{"compound": "polar orthorhombic (Pca21) HfO2 with La on 12.5% of the cation sites and compensating vacancies on 3.12% of the O sites", "system": "(001) film at 0% biaxial strain, one quasi-random Hf28La4O62 cell", "method": "DFT-LDA", "remark": "not checked against measurements", "lattice constant a [Å]": 5.211, "lattice constant b [Å]": 5.049, "lattice constant c [Å]": 5.098}
{"compound": "Pt5CdAs", "space_group": "P4/mmm", "method": "r2SCAN meta-GGA", "lattice constant a [Å]": 3.982, "lattice constant c [Å]": 7.225}
{"compound": "zb-AlN:Zn,Ti with Zn on 16.7% and Ti on 16.7% of cation sites", "system": "no applied stress, one SQS realization with cell contents Al32Zn8Ti8N48", "method": "r2SCAN meta-GGA", "remark": "not checked against measurements", "lattice constant a [Å]": 4.442}
{"compound": "La2Pd2In", "space_group": "P4/mbm", "method": "r2SCAN meta-GGA", "lattice constant a [Å]": 7.921, "lattice constant c [Å]": 3.963}
{"compound": "a random wurtzite Zn0.833Mg0.167O alloy", "method": "r2SCAN meta-GGA", "lattice constant a [Å]": 3.240, "lattice constant c [Å]": 5.197, "mean Mg-O bond length [Å]": 1.964, "mean O-Zn bond length [Å]": 1.974}
{"compound": "wurtzite GaN with Sc on 50% of the cation sites", "system": "(0001) film at +3% biaxial strain, one quasi-random Ga24Sc24N48 cell", "method": "DFT (PBEsol)", "remark": "not checked against measurements", "lattice constant a [Å]": 3.482, "lattice constant c [Å]": 4.792}
{"compound": "halite-structured GaN with a cation-site Ca occupancy of 12.5% and compensating nitrogen vacancies making up 4.17% of the N sublattice", "system": "no applied stress, one SQS realization with cell contents Ga42Ca6N46", "method": "DFT-LDA", "remark": "not checked against measurements", "lattice constant a [Å]": 4.371}
{"compound": "layered hexagonal (held flat) GaN with Li on 8.33% of the cation sites and Nb on 8.33% of the cation sites", "system": "stress-free, one quasi-random Ga40Li4Nb4N48 cell", "method": "r2SCAN+rVV10", "remark": "not checked against measurements", "lattice constant a [Å]": 3.330, "lattice constant c [Å]": 4.670}